Simulation summary

ScMoO4F [C2/m], (110) surface, 10.5 Å film
functional: HSE06
calculated lowest direct band-gap energy E_dir: 5.279 eV

rock-salt SrS [Fm-3m], (110) surface, 8.4 Å film
functional: HSE06
calculated lowest direct band-gap energy E_dir: 3.116 eV
observed: bulk SrS (NaCl type, Fm-3m): smallest direct gap = 4.83 eV (single crystal, 2 K, direct gap at X point)

RbICl [P-1, no. 2], (100) slab, thickness t = 13.7 Å
functional: HSE06
calculated lowest direct band-gap energy E_dir: 2.958 eV

Pb3Sn2Se2Te3 [R3m, no. 160], (11-20) slab, thickness t = 8.8 Å
functional: HSE06
calculated lowest direct band-gap energy E_dir: 1.258 eV

Pb3Sn2S2Se3 [R3m], (11-20) surface, 6.3 Å film
functional: HSE06
remark: doubtful: the cells may differ in a second way, such as a distortion that only some of them made, so their differences needn't come from the stated change
calculated lowest direct band-gap energy E_dir: 1.086 eV

ordered W0.5Mo0.5SeTe [Cm, no. 8], two-dimensional (2D) nanosheet, 1-layer slab
functional: GW (G0W0@r²SCAN)
calculated lowest direct band-gap energy E_dir: 1.986 eV

Ag2SiTe3 [Cmc21]
functional: HSE12s
calculated lowest direct band-gap energy E_dir: 1.425 eV
hole effective mass (harmonic mean over directions): 0.534 m_0

NaGaAs [C2/m, no. 12], (001) slab, thickness t = 21.3 Å
functional: HISS
calculated lowest direct band-gap energy E_dir: 1.355 eV